First-principles data

W2Co3Al (No. 65), -2.4% (001) biaxial strain / DFT-PBEsol (remark: without LO-TO splitting) / highest zone-center phonon 454 cm-1